Simulation summary

Formula & System & Method & Remark & Result \\
\hline
amorphous WO3 with 4.1 OH per nm² (a model of tungsten's native oxide) & reaction pyridine → C5H5N(H)* (in which the surface's O-H bond parts, with what it took from the surface in brackets), 1.46 nm² cell & r2SCAN+rVV10 & not checked against measurements; one patch of a glass that a learned potential made & energy change of reaction from isolated reactants to adsorbed products -1.39 eV \\
reaction Mo(N(CH3)2)* → Mo* + N(CH3)2* on Mo/N-terminated β-Mo2N(001) & - & r2SCAN+rVV10//rev-vdW-DF2 & this method puts whole depositions too far uphill & reaction energy with each species adsorbed separately 0.64 eV \\